Simulation summary

[DFT-PBEsol] trigonal CdHgS2 (P3m1) (remark: without LO-TO splitting): ω_max(Γ) = 291 1/cm
[DFT-PBEsol] rock salt ScAs (Fm-3m): EPC constant λ = 0.118, mean free path of electrons at 300 K = 27.73 nm
[DFT-PBEsol] rock salt CaS (Fm-3m), -1.6% biaxial strain in the (111) plane: lattice parameter a = 5.594 Å, density = 2.739 g/cm3, average distance from each atom to its closest neighbor = 2.797 Å, d_min(S–first shell) = 2.797 Å, maximum first-shell S–neighbour separation r_max = 2.797 Å, strain along the (111) plane normal = 1.166 %; vs lab value: unstrained CaS (oldhamite, Fm-3m): density 2.58 g/cm³ (298 K); unstrained CaS (rock salt, Fm-3m): a = 5.7 Å
[GLLB-SC] rock salt MgO: hole eff. mass (directional harmonic avg.) = 1.065 m_0